Calculated properties

formula  space group  functional  result
Ag4Au4Ge (silver gold germanide)  I4/mmm  r2SCAN  Ag 4d PDOS per atom integrated over occupied states 9.8; EF-referenced center of mass of the occupied Ag 4d partial DOS -4.79 eV; Au 5d PDOS per atom integrated over occupied states 9.8; EF-referenced center of mass of the occupied Au 5d partial DOS -4.38 eV; Ge 4s PDOS per atom integrated over occupied states 1.8; EF-referenced center of mass of the occupied Ge 4s partial DOS -8.27 eV
C8H6BrNS  P212121  r2SCAN+rVV10  CBM effective mass 12.00 m₀
Sc3MgS (scandium magnesium sulfide)  Pm-3m  r2SCAN  ε2^inter(0.5 eV) 22; ε2^inter(0.75 eV) 23; ε2^inter(1 eV) 25; ε2^inter(1.25 eV) 20; ε2^inter(1.5 eV) 19; ε2^inter(2 eV) 18
Y2MnIr4Si3 (yttrium manganese iridium silicide)  P-4m2  r2SCAN  resistivity–mean free path product along the worst axis 40.0 ×10⁻¹⁶ Ω m²
Sr2Pt3Zn4In  P-4m2  r2SCAN  mean atomic volume 20 Å³/atom
TaCoP (tantalum cobalt phosphide)  Pnma  r2SCAN  ħω_p 2.67 eV; vF,rms 2.90 ×10⁵ m/s; product of resistivity and mean free path 21.9 ×10⁻¹⁶ Ω m²; lowest free-carrier plasma energy 2.63 eV; ħω_p (max) 2.74 eV; ρλ product along the best axis 19.2 ×10⁻¹⁶ Ω m²
TaNbCrMn intermetallic  P4mm  r2SCAN  Ta magnetic moment -0.19 μ_B; Nb magnetic moment -0.24 μ_B; Cr magnetic moment 0.96 μ_B; Mn magnetic moment 0.33 μ_B
W2AlB  P63/mmc  r2SCAN  W 5d PDOS per atom integrated over occupied states 5.0; EF-referenced center of mass of the occupied W 5d partial DOS -3.56 eV; Al 3p PDOS per atom integrated over occupied states 2.2; EF-referenced center of mass of the occupied Al 3p partial DOS -3.95 eV; B 2p PDOS per atom integrated over occupied states 2.5; EF-referenced center of mass of the occupied B 2p partial DOS -4.81 eV